Tl₃ClBr₂ (No. 187) by PBE => ΘD (elastic) 95.31 K
Ga₂AsP (No. 8), -1% uniaxial strain along [001] by PET-OMat-S (machine-learned potential) => ΔE vs. the undeformed cell 0.980 meV per atom, uniaxial stress σ (positive in tension) -1.433 GPa
In₄La₃Ge (No. 140), -0.75% biaxial strain in the (110) plane by PBE+D3(BJ) => DOS near EF (about ±0.4 eV) 0.572 states/eV per atom
MoS₂ (moly disulfide), sheet, -1.2% biaxial strain in its plane by HSE06@PBE => ionization energy 5.99 eV
AlGaP₂ (No. 115), at 3 GPa by r2SCAN => frequency of the lowest Γ-point optical mode (negative values denote imaginary frequencies) 126.3 cm-1
ZrLa₄Si₂O₁₂ (No. 148), -1.6% biaxial strain in the (0001) plane by PBEsol => ΔE vs. the undeformed cell 6.884 meV per atom, average in-plane stress (σxx + σyy)/2 (tensile > 0) -5.742 GPa
NbTaC₂ (No. 187), -0.8% biaxial strain in the (0001) plane by revPBE => theoretical bandgap energy 0.00 eV
HgRbSe (No. 63) by WC => DOS near EF (about ±0.2 eV) 0.894 states/eV per atom
AlGaIn₂P₄ (No. 156) by PBEsol => theoretical smallest valence-to-conduction band gap at the same k-point 0.699 eV
InFe₂Sb (No. 187) by PBEsol => DOS near EF (about ±0.4 eV) 0.814 states/eV per atom, spin polarisation in the vicinity of the Fermi level -29.82 %, max. atomic spin moment ms 2.172 Bohr magnetons
Ru₆MoW (No. 187), -2% biaxial strain in the (0001) plane by PBE => DOS near EF (about ±0.2 eV) 0.965 states/eV per atom
Mo₄S₅Se₃ (No. 6), +1.6% biaxial strain in the (001) plane, other dimensions held by PBE+D3(BJ) (remark: doubtful) => CBM effective mass 0.69 m_e
pyrite-type platinum diphosphide, +1.5% biaxial strain in the (001) plane by PET-OMat-S (machine-learned potential) => ΔE vs. the undeformed cell 8.676 meV per atom, average in-plane stress (σxx + σyy)/2 (tensile > 0) 5.699 GPa
CoFeB₂ (No. 11) by r2SCAN (remark: doubtful: the average over energy may be far from the value at the Fermi level itself, and can even change the other way) => DOS near EF (about ±0.2 eV) 0.305 states/eV per atom
Fe3CoPdNi (Amm2) by PBEsol => longest Pd–neighbour distance in the first coordination sphere 2.595 Å
zinc-blende AlP (F-43m) by r2SCAN+D3(BJ) => theoretical bandgap energy 1.92 eV; vs experiment: band gap 2.45 eV (300 K)
RuSi (ruthenium monosilicide) (No. 198), on the lattice of FeSi by HSE06 (remark: doubtful: the step to a band edge, which was taken from another method's bands, may not hold here) => theoretical bandgap energy 0.41 eV
Al₃GaAs₃P (No. 160) by LDA => atomic volume 21.7 Å3/atom
VNbO4 (Pmma), +1.5% uniaxial strain along [010] by PBE => atomic volume 18.0 Å3/atom
AlGaN₂ (No. 156), -2% biaxial strain in the (0001) plane by HSE06@PBE => theoretical smallest valence-to-conduction band gap at the same k-point 4.301 eV
GaLuO₃ (No. 194) by RPBE => theoretical bandgap energy 2.53 eV
TiMo7 (Im-3m) by PBEsol => DOS near EF (about ±0.2 eV) 0.538 states/eV per atom
2H-copper(I) gallium oxide (No. 194), -1.5% biaxial strain in the (0001) plane, other dimensions held by PBE => average nearest-neighbour interatomic distance 1.899 Å, minimum distance from Cu to its nearest neighbors 1.865 Å, longest Cu–neighbour distance in the first coordination sphere 1.865 Å
HfTiO₄ (hafnium titanate) (No. 119), -2.4% biaxial strain in the (001) plane by PBEsol (remark: without LO-TO splitting) => maximum zone-center phonon frequency (no LO-TO splitting) 732 cm-1
Tl₂CO₃ (dithallium carbonate) (No. 193) by MACE-MPA-0 (machine-learned potential) => c11 37.45 GPa, c12 44.90 GPa, c13 25.07 GPa, c33 44.22 GPa, c44 7.73 GPa
Fe2PBr (R-3m), at 6 GPa by PBE => atomic volume 14.5 Å3/atom
ScAlO3 (R32), -2% uniaxial strain along [0001] by PBEsol (remark: doubtful) => CBM effective mass 1.80 m_e
TiSnPb₂O₆ (No. 99) by PBE+U => atomic volume 14.0 Å3/atom
Al₂LuYO₆ (No. 146) by MACE-MPA-0 (machine-learned potential) (remark: without LO-TO splitting) => maximum zone-center phonon frequency (no LO-TO splitting) 746 cm-1
P-aurous bromide, +1.6% biaxial strain in the (001) plane by PBE0@PBE => theoretical bandgap energy 3.24 eV
Ti3Mo3C2N4 (P-3m1), on the lattice of Hf3Mo3C2N4 by r2SCAN+D3(BJ)-ATM => DOS near EF (about ±0.4 eV) 0.488 states/eV per atom
AuMg₂Ge (No. 216) by AM05 => DOS near EF (about ±0.2 eV) 0.506 states/eV per atom, ⟨vF⟩ 8.108 10⁵ m/s